r²SCAN run on ScZrTi₂N₄ in P2/m, no. 10 finished: CIELAB lightness L* = 79, CIELAB a* = 8, CIELAB b* = 55, C* (CIELAB color) = 55
r²SCAN run on VCr₅Ge₂ in P-4m2, no. 115 finished: CIELAB lightness L* = 84, CIELAB a* = 0.00, CIELAB b* = 0.00, C* (CIELAB color) = 0.00
r²SCAN run on Hf2CoIr in Fm-3m finished: CIELAB lightness L* = 77, CIELAB a* = 1, CIELAB b* = 12, C* (CIELAB color) = 12
r²SCAN run on Mg₂Zn₃Ga₈ in C2/m, no. 12 finished: CIELAB lightness L* = 89, CIELAB a* = 0.00, CIELAB b* = -1, C* (CIELAB color) = 1